First-principles data

- non-crystalline In–Ga–Zn oxide with [In]:[Ga]:[Zn] = 2:1:3, O atom (bonded to 1 In, 1 Ga and 2 Zn; 3.56 Å from the defect) at interstitial H (charge +1; as a hydroxyl; nearest metals Zn at 2.5 Å, In at 2.7 Å, In at 2.7 Å, In at 2.7 Å and Zn at 2.9 Å): r2SCAN (remark: such values missed their lab check; a learned potential made the glass; includes a lasting rearrangement of the glass) quadrupole coupling C_Q of ¹⁷O -3.02 MHz, field-gradient asymmetry η 0.78
- the reaction NH3* → NH2* + H* on Ru(0001) precovered with 2.5 acac per nm², 1.59 nm² cell, acac: acetylacetonate: optB88-vdW//rev-vdW-DF2 (remark: the same calculation in rev-vdW-DF2 missed its lab check on clean surfaces' barriers; the barrier may be too high, as the path starts above the reactants' lowest state) activation barrier from the adsorbed reactant 1.84 eV, reverse activation barrier from the separately adsorbed products 1.64 eV, energy of the transition state relative to the gas-phase reactant 0.32 eV